Calculated properties

Task: estimate the HSE06-D3(BJ)//r2SCAN+rVV10 result for the reaction [C6H5N]H* + MoO2Cl2 → [C6H5N]MoO2Cl* + HCl at a full inhibitor layer of aniline (bound by aniline → C6H6N* + H*; 1.7 per nm²), less one molecule per cell, on bare amorphous HfO2 (1.19 nm² cell) (remark: not checked against measurements; one patch of a glass that a learned potential made; the reference layer relaxed to a lower form).
Answer: overall reaction energy, separated reactants to separated products -0.91 eV